Simulation summary

Within r²SCAN+rVV10, the reaction O-H* + AlMe3 → O-AlMe2* + CH4 (first ligand exchange) on α-cristobalite SiO2(101) with 2.4 OSiMe3 and 2.4 OH per nm² (1.63 nm² cell) (remark: charges from the smooth valence density) is found to have a Bader charge of the reacting O atom at the transition state of -1.55 e, a Bader charge of the reacting H atom at the transition state of 0.54 e, a Bader charge of the reacting Al atom at the transition state of 2.32 e and a Bader charge of the reacting C atom at the transition state of -0.73 e.
N on O's site next to Ta on Hf's site in monoclinic HfO2 in P21/c (on the O site with 4 Hf neighbours at a mean 2.20 Å, net spin 1 μB at charge +1 and 0 μB at charge 0, in a metastable form at charge +1) was studied in HSE06 (remark: one charge is never the lowest (negative U); such values missed their lab check), where its relaxation energy (charge +1, from the geometry of charge 0) equals 1.14 eV, its Huang Rhys factor (charge +1, from the geometry of charge 0) equals 36, its effective phonon energy (charge +1, along the +1/0 configuration coordinate) equals 27 meV, its relaxation energy (charge 0, from the geometry of charge +1) equals 1.30 eV, its Huang Rhys factor (charge 0, from the geometry of charge +1) equals 37 and its effective phonon energy (charge 0, along the +1/0 configuration coordinate) equals 31 meV.